Calculated properties

With scalar-relativistic r²SCAN, we obtain for an isolated pair of neutral Xe and Ir atoms (lowest electronic state found, classical scattering by the repulsive part of the potential, Xe striking Ir at rest, by laboratory energy) (remark: not checked against measurements) a nuclear stopping cross-section S_n(E) at E = 168 eV of 469 eV Å², a nuclear stopping cross-section S_n(E) at E = 505 eV of 934 eV Å², a nuclear stopping cross-section S_n(E) at E = 1683 eV of 1810 eV Å² and a nuclear stopping cross-section S_n(E) at E = 5049 eV of 3050 eV Å².
With r2SCAN, we obtain for interstitial O in amorphous In-Ga-Zn oxide (In:Ga:Zn = 1:3:6) (charge -2, as an oxide ion, with O bonded to Zn at 1.95 Å, Ga at 2.03 Å, Zn at 2.18 Å, In at 2.21 Å, Zn at 2.40 Å) (remark: a learned potential made the glass) a highest defect-mode frequency in the harmonic, fixed-host approximation of 493 cm^-1 and a Bader charge q_Bader of that O of -1.31 e.
With scalar-relativistic Hartree-Fock, we obtain for an isolated pair of neutral H and Cs atoms (lowest electronic state found, relative to the separate atoms) (remark: not checked against measurements) a pair potential V(r) at r = 2 Å of -0.133 eV.
With PBE0-D3(BJ), we obtain for the gas-phase reaction SiCl3(OCH2CF3) → SiCl3 + OCH2CF3 (remark: not checked against measurements) an enthalpy of bond dissociation at 298 K of 456.1 kJ/mol and an entropy of reaction, ΔS_rxn (T = 298 K, P = 1 bar) of 190 J/(mol K).
With B2GP-PLYP-D3(BJ)//ωB97X-D3(BJ), we obtain for the production of SiH3⁻ plus Sb(SiH3)2 by dissociative attachment of a free electron to vapor-phase Sb(SiH3)3 (remark: not checked against measurements) a thermochemical onset at 0 K of 1.31 eV.
With HSE06-D3(BJ)//r²SCAN+rVV10, we obtain for the reaction Si3H8 → SiH(SiH3)2* + H* on a-Al2O3 (7.2 OH/nm²) (1.11 nm² cell) (remark: not checked against measurements; a product has no bond to the surface, and might desorb; one patch of a glass that a learned potential made; the slab has a lower form) an energy of the adsorbed products relative to the separated reactants, with surface annealing of -0.29 eV.
Calculations on an O atom (bonded to 2 In and 2 Zn; to 3 In and 2 Zn without the defect; 2.88 Å from the defect) at an O vacancy holding one H (charge -1; as H on metal; the missing O was bonded to 3 In and 1 Zn; nearest metals In at 1.9 Å, Zn at 2.3 Å, In at 2.3 Å, In at 2.5 Å and In at 3.7 Å) in amorphous In-Ga-Zn oxide (In:Ga:Zn = 5:1:3) with r2SCAN (remark: such values missed their lab check; a learned potential made the glass; it may ionize in a larger cell; metals trap two of the electrons, and in HSE06 such forms are almost never as stable as charge +1) yield a ¹⁷O C_Q of 4.91 MHz and a quadrupolar asymmetry of 0.49.
With r²SCAN-D4//ωB97X-D3(BJ), we obtain for gaseous ZnMe(OtBu) (name: (tert-butoxo)(methyl)zinc) (remark: not checked against measurements) a VIE of 8.85 eV and an adiabatic IP of 8.49 eV.